First-principles data

crystal & symmetry & case & theory & remark & result \\
\hline
Ba2 Sb2 Zn1 & #72 & V$_{\mathrm{Sb}}$ center & r2SCAN+rVV10 with HSE06 band edges & further charges may be stable & transition level above valence band (+1/0) 0.77 eV; transition level below conduction band (+1/0) 0.03 eV \\
Al1 Pt1 Si1(100) surface & #216 & AlSi termination above Pt & r²SCAN & - & work function 4.47 eV \\